First-principles data

crystal & symmetry & method & remark & E$_{mix}$ (ref. AuInSn and AuInSb, both Amm2) [meV atom⁻¹] \\
\hline
Au2In2SnSb & Amm2 & DFT (r2SCAN) & doubtful & 5.913 \\